{"formula": "platinum dialuminide", "sg": "Fm-3m, cubic", "case": "randomly distributed substitutional Pt on Al sites, 9% of Al sites, equivalent to 5.8 per 100 total lattice sites", "xc": "DFT-PBEsol", "density ρ [g/cc]": 9.01, "relative volume difference from the pristine crystal with the same number of sites (uncertain by 0.5 percentage points or more) [%]": 0.1}
{"formula": "monoclinic (P21/c) HfO2 with Sc on 3.12% of the cation sites and V on 3.12% of the cation sites", "case": "stress-free, one quasi-random Hf30ScVO64 cell", "xc": "r2SCAN+rVV10", "density ρ [g/cc]": 9.866, "ω_eff of the polar phonons [cm-1]": 334}
{"formula": "O-deficient, C-doped tetragonal HfO2 (P42/nmc) with 3.12% C on anion sites and 3.12% compensating vacancies on O sites", "case": "σ = 0, Hf32C2O60 supercell", "xc": "r2SCAN+rVV10", "remark": "the tetragonal cell is distorted, and is tetragonal only on average", "density ρ [g/cc]": 10.505, "ω_eff of the polar phonons [cm-1]": 222}
{"formula": "aluminum", "sg": "Fm-3m, cubic", "case": "randomly distributed substitutional Pd on Al sites, c = 12.0/100 per lattice site", "xc": "DFT-PBEsol", "density ρ [g/cc]": 3.87, "relative volume difference from the pristine crystal with the same number of sites (uncertain by 0.5 percentage points or more) [%]": -3.4}
{"formula": "ZrO2:(Si,Ce) in the polar Pca2₁ phase, on 3.12% and 3.12% of cation sites respectively", "case": "cell and ions relaxed to zero stress, single Zr30SiCeO64 SQS cell", "xc": "r2SCAN+rVV10", "density ρ [g/cc]": 5.996, "ω_eff of the polar phonons [cm-1]": 284}
{"formula": "solid Ti(OCH2tBu)2(C6H6NO)2 (C6H6NO has SMILES [O-]Cc1ccccn1)", "case": "molecular crystal, space group Cc, Z = 2 per primitive cell", "xc": "rev-vdW-DF2", "density ρ [g/cc]": 1.274, "unique-axis cell parameter [Å]": 22.701}
{"formula": "Ca-doped polar orthorhombic (Pca2_1) HfO2 with Ca on 3.12% of cation sites, compensating vacancies on 1.56% and uncompensated vacancies on 1.56% of the O sites", "case": "cell and ions relaxed to zero stress, single Hf31CaO62 SQS cell", "xc": "r2SCAN+rVV10", "density ρ [g/cc]": 10.269, "ω_eff of the polar phonons [cm-1]": 309}
{"formula": "solid In2(C12H27O4Si)2(Me)4 (C12H27O4Si has SMILES CC(C)(C)O[Si]([O-])(OC(C)(C)C)OC(C)(C)C)", "case": "molecular crystal, space group Pnn2, 2 formula units per primitive cell, hypothetical packing copied from the Al analogue", "xc": "rev-vdW-DF2", "remark": "the real compound may be bridged, and far less volatile", "density ρ [g/cc]": 1.381, "shortest unit-cell edge [Å]": 9.231, "middle lattice constant [Å]": 14.471, "longest lattice parameter [Å]": 14.704}
{"formula": "CuAl2", "sg": "I4/mcm", "case": "randomly placed In atoms on Al sites, 24.8 per 100 lattice sites, or 37% of the Al sites", "xc": "DFT-PBEsol", "density ρ [g/cc]": 6.18, "relative volume difference from the pristine crystal with the same number of sites (uncertain by 0.5 percentage points or more) [%]": 13.0}
{"formula": "Al3Sc", "sg": "Pm-3m", "case": "randomly placed Ti atoms on Sc sites, 12.0 per 100 lattice sites, or 48% of the Sc sites", "xc": "DFT-PBEsol", "density ρ [g/cc]": 3.27, "relative volume difference from the pristine crystal with the same number of sites (uncertain by 0.5 percentage points or more) [%]": -4.7}
{"formula": "solid Ni(C9H21Si2)2 (C9H21Si2 has SMILES C[Si](C)(C)C=C[CH-][Si](C)(C)C)", "case": "molecular crystal, SG P21/c, 4 f.u./primitive cell, disordered structure treated as ordered", "xc": "rev-vdW-DF2", "density ρ [g/cc]": 1.122, "unique-axis cell parameter [Å]": 10.137}
{"formula": "Cu4(O2CCF3)4(s)", "case": "molecular crystal, SG P21/c, 4 f.u./primitive cell, disordered structure treated as ordered", "xc": "rev-vdW-DF2", "density ρ [g/cc]": 2.790, "unique-axis cell parameter [Å]": 14.906}
{"formula": "solid Cu(C14H20O2)2 (C14H20O2 has SMILES CC(C)(C)C1=CC=C(C(C)(C)C)C(=O)C1=O)", "case": "molecular solid, space group: P21/c, formula units per primitive cell: 2", "xc": "rev-vdW-DF2", "density ρ [g/cc]": 1.254, "unique-axis cell parameter [Å]": 11.503}